DFT results

* AlGaAs2 (Pmn21): GGA-PBEsol energy relative to the Pm ordering 0.090 meV atom⁻¹
* monoclinic Ga3AlAs4 (Cc, no. 9): AM05 (remark: doubtful: it includes the strain energy of another functional's geometry) energy relative to the Pm ordering -0.042 meV atom⁻¹